First-principles data

Zn4O3S (space group I-42m), (100) surface, 7.2 Å film / BLYP (remark: doubtful: it includes the strain energy of another functional's geometry) / surface energy γ: 1.54 J m-2
TiAs (space group P213), (001) surface, 7.5 Å film / r²SCAN+SOC (remark: doubtful: it includes the strain energy of another functional's geometry) / surface energy γ: 0.43 J m-2